Computed values

tetragonal AgIn$_{3}$Sb$_{2}$Te$_{2}$ [P$\bar{4}$m2]; HSE06; volume 34.7 Å³/atom
orthorhombic HgNaS$_{3}$Y [Cmcm], (010) surface; r2SCAN+rVV10 (remark: the crystal distorts in a learned potential); semilocal ionisation energy 4.41 eV; semilocal electron affinity 2.52 eV
orthorhombic CuGeSi$_{2}$Sr$_{2}$ [Fmmm]; r2SCAN; bulk modulus 64 GPa
8H-carborundum; DD-RSH-CAM; calculated band gap by DD-RSH-CAM 2.88 eV [experiment: band gap 2.86 eV (8H, indirect, exciton gap)]
triclinic Pt(CH$_{5}$N)$_{2}$(C$_{5}$H$_{6}$ON$_{3}$)$_{2}$·4H$_{2}$O [P$\bar{1}$]; r2SCAN+rVV10; magnetic moment 0.00 μB/atom
PtAsBr [P42/mmc]; r2SCAN; density 7.72 g/cm³; energy above competing phases 2 meV/atom; cohesive energy 3.74 eV/atom; states at Fermi level 0.18 per eV per atom
tetragonal FeAl (iron monoaluminide) [P4/mmm], (101) surface; r2SCAN; adsorption energy of O by r2SCAN -1.175 eV
NiIrCl6 [P-31c]; r2SCAN+rVV10; barrier to sliding 1.67 meV/Å²
monoclinic C$_{7}$Nb$_{10}$ [C2/m], (10$\bar{1}$) surface, slab: large; r2SCAN; adsorption energy of H by r2SCAN -1.03 eV; adsorption energy of Cl by r2SCAN -2.70 eV; adsorption energy of H less that of Cl by r2SCAN 1.67 eV
tetragonal CuPt$_{2}$Zr [P4/mmm]; r2SCAN; density 14.38 g/cm³; energy above competing phases 161 meV/atom; cohesive energy 5.96 eV/atom; states at Fermi level 0.64 per eV per atom
trigonal Ca$_{3}$Ga$_{3}$TaSi$_{2}$O$_{14}$ (calcium tantalum gallium silicate) [P321]; r2SCAN; largest coupling of a shear thickness vibration 6.0 %; largest transverse coefficient e31,f of a clamped film 1.41 C/m²; largest harvesting figure e31,f²/ε 10.9 GPa
orthorhombic IrSeSn [Pbca], (001) surface; r2SCAN; work function 4.57 eV
inverse spinel magnesium gallium oxide [Imma], (001) surface; r2SCAN (remark: may be polar); surface energy 2.11 J/m2
orthorhombic AsF$_{3}$O$_{4}$Se [P2$_{1}$2$_{1}$2$_{1}$]; HSE06+D3; formation energy -1.21 eV/atom
orthorhombic As$_{2}$NiZr$_{3}$ [Pnma], iron interstitial defect (Fe$_\text{i}$); r2SCAN; binding energy of one added Fe atom -1.59 eV; volume that one added Fe atom takes up 13.2 Å³; change of the cell's net moment with one Fe atom added 1.39 μB
tetragonal B$_{2}$Ru$_{2}$Sr [I4/mmm]; r2SCAN; volume 16.8 Å³/atom
orthorhombic In$_{4}$LaNi [Cmcm], (112) surface; r2SCAN (remark: on (112), S next to La and Ni, H to In and La); energy of H2S's fragments side by side in r2SCAN -1.51 eV
tetragonal Al$_{2}$ZnZr [P4/mmm], (111) surface; RPBE (remark: on (111), C next to Al and Zr, O to Zr, at a higher saddle than the lowest, with the bond at 1.33 Å); transition-state energy for splitting CO2 in RPBE 0.10 eV
forsterite (dimagnesium silicate) [Pnma], (100) surface; DD-RSH-CAM, as a correction to r2SCAN; ionisation energy by DD-RSH-CAM 8.24 eV; electron affinity by DD-RSH-CAM -0.87 eV
orthorhombic BeO$_{2}$Zn [Pna2$_{1}$]; r2SCAN; density 4.91 g/cm³; energy above competing phases 27 meV/atom; cohesive energy 5.02 eV/atom
BaCa2(CO3)2F2 [Cmcm]; r2SCAN+rVV10; density 3.70 g/cm³; energy above competing phases -3 meV/atom; cohesive energy 6.04 eV/atom [experiment: density 3.62 g/cm³ (podlesnoite)]
Ag16ZnGa6B8PoS32 [I-4]; r2SCAN; volume 19.1 Å³/atom
tetragonal Ca$_{2}$InN$_{4}$P [I$\bar{4}$]; r2SCAN; volume 13.7 Å³/atom
orthorhombic Nb$_{5}$O$_{17}$Sr$_{5}$ [Immm]; PBEsol; magnetic moment 0.00 μB/atom
Nd$_{4}$AlSe$_{3}$ [I4/mmm]; r2SCAN+rVV10; elongation of the equilibrium shape 1.01; flatness of the equilibrium shape 1; mean surface energy of the equilibrium shape 0.80 J/m²; formation energy of a 5 nm particle -1.523 eV per atom; sphericity of the equilibrium shape 0.81; share of the equilibrium shape on {001} 32.2 %
inverse spinel diiron nickel tetraoxide [Imma]; r2SCAN+U; volume 10.4 Å³/atom
cubic Cu$_{3}$Er$_{3}$Sb$_{4}$ [I$\bar{4}$3d]; r2SCANh (remark: 4f levels left out); calculated least direct gap 0.83 eV; calculated band gap with spin-orbit coupling 0.68 eV
monoclinic Se$_{4}$Sn$_{5}$ [P2$_{1}$/c]; HSE06; calculated least direct gap 0.76 eV
tetragonal CdMgP$_{4}$Si$_{2}$ [I$\bar{4}$]; HSE06; calculated least direct gap 2.12 eV; calculated band gap with spin-orbit coupling 2.11 eV
In3Te2Se2 [C2/m]; r2SCAN+rVV10; density 6.44 g/cm³; energy above competing phases 35 meV/atom; cohesive energy 3.12 eV/atom; states at Fermi level 0.21 per eV per atom
SbO(PO4) [C2/c], (110) surface; HSE06, as a correction to r2SCAN+rVV10; ionisation energy by HSE06 12.19 eV; electron affinity by HSE06 at the most stable face 7.29 eV
VFeAs2 [Pbcn], (101) surface, slab: large; r2SCAN; adsorption energy of F by r2SCAN -1.646 eV